1. Al1 N2 Ti3 [P6₃/mmc, hexagonal]: r2SCAN mean linear thermal expansion at 300 K in the full quasi-harmonic approximation by r2SCAN 7.7 10⁻⁶/K, share of the positive part of the expansion at 300 K that modes with a negative Grüneisen parameter cancel, by r2SCAN 0.00 %
2. Ag1 Ge1 In1 Se4 [I-4, tetragonal]: r2SCAN energy of formation -0.5 eV/atom